Simulation summary

Compound  Space group  Theory  Remark  Relative energy vs. the Pmma polymorph [meV/atom]
zinc-blende Si<sub>0.5</sub>Ge<sub>0.5</sub>  -  AM05  doubtful: it includes the strain energy of another functional's geometry  4.62
potassium lanthanum zirconium oxide (KLaZr<sub>2</sub>O<sub>6</sub>)  Imm2, no. 44  LDA  doubtful: it includes the strain energy of another functional's geometry  33.96